{"compound": "YLu3Sb2Se2", "space_group": "Cm", "method": "PBEsol", "calculated bandgap [eV]": 0.00}
{"compound": "Cd2SiGePSbAs2", "space_group": "P1", "method": "HSE12s", "calculated bandgap [eV]": 1.01}